Calculated properties

TaNi [P4/mmm, tetragonal] / r2SCAN / near-Fermi-level density of states (DOS, window half-width ≈ 0.2 eV): 0.917 states/eV per atom / mean Fermi velocity ⟨vF⟩: 4.555 10⁵ m/s
TiSiC2 [R3m, rhombohedral] / WC (remark: doubtful) / electron band mass: 0.80 m₀
PbTe3 [P4/mmm, tetragonal] / MS-PBEl (remark: doubtful: the k-mesh, or the interpolation on it, may be too coarse) / near-Fermi-level density of states (DOS, window half-width ≈ 0.2 eV): 0.414 states/eV per atom / mean Fermi velocity ⟨vF⟩: 11.12 10⁵ m/s
TiNbWAl9 [Fmm2, orthorhombic] / PBEsol / formation energy: -0.3 eV/atom
HfZrSn [P4/nmm, tetragonal] / r2SCAN (remark: without LO-TO splitting) / highest-frequency Γ mode without LO–TO splitting: 195 1/cm
SrPdGe3 [Fmm2] / HSE06 / near-Fermi-level density of states (DOS, window half-width ≈ 0.4 eV): 0.288 states/eV per atom
SbSeCl [C2/m, monoclinic] / BEEF-vdW / volume per atom: 31 A^3/atom
RbCrTe2 [R3m, rhombohedral] / WC / highest spin moment of any atom: 3.229 μB
Pb2SnSTe2 [P3m1, trigonal] / vdW-DF3-opt2 / formation energy: -0.4 eV/atom
MgSnZn3O5 [Imm2] / r2SCAN / volume per atom: 13 A^3/atom
TlTeH [P-1], +1.6% biaxial strain in the (100) plane, other dimensions held / rVV10 / mean nearest-neighbour (NN) spacing: 2.225 Å / d_min(H–first shell): 0.753 Å / maximum distance from H to its first-shell neighbors: 0.753 Å
V4GeTe8 [F-43m, cubic] / SevenNet-l3i5 (machine-learned potential) (remark: without LO-TO splitting) / highest-frequency Γ mode without LO–TO splitting: 245 1/cm